First-principles data

1. Al5BN5P (P3m1), +1.6% uniaxial strain along [0001]: HSE06@PBE calculated bandgap 2.16 eV